DFT results

Crystal; Symmetry; System; Theory; Result; measured
MgY; #221; lattice fixed to that of MgLa; DFT-HSE06; "second-order elastic constant C44 35.27 GPa; longitudinal sound velocity v_l (polycrystalline) 4.311 km/s; speed of sound (shear waves, polycrystal) 2.690 km/s; θ_D from the mean sound velocity 278.6 K"; unstrained MgY (Pm-3m): C44 39 GPa
Hf3Zr3CoSb2; #189; -; PET-OMat-S (machine-learned potential); "second-order elastic constant C44 72.69 GPa; Poisson's ratio (Voigt–Reuss–Hill average) 0.281; longitudinal sound velocity v_l (polycrystalline) 4.459 km/s; speed of sound (shear waves, polycrystal) 2.460 km/s; θ_D from the mean sound velocity 295.6 K"; -
RbKSc2S4; #187; -; PET-MAD-S 1.6+D3(BJ) (machine-learned potential); "second-order elastic constant C44 33.81 GPa; Poisson's ratio (Voigt–Reuss–Hill average) 0.228; longitudinal sound velocity v_l (polycrystalline) 5.743 km/s; speed of sound (shear waves, polycrystal) 3.408 km/s; θ_D from the mean sound velocity 394.0 K"; -
HfZrPd6; P4/mmm; -; PET-OMat-S (machine-learned potential); "second-order elastic constant C44 93.47 GPa; Poisson's ratio (Voigt–Reuss–Hill average) 0.306; longitudinal sound velocity v_l (polycrystalline) 4.820 km/s; speed of sound (shear waves, polycrystal) 2.548 km/s; θ_D from the mean sound velocity 335.2 K"; -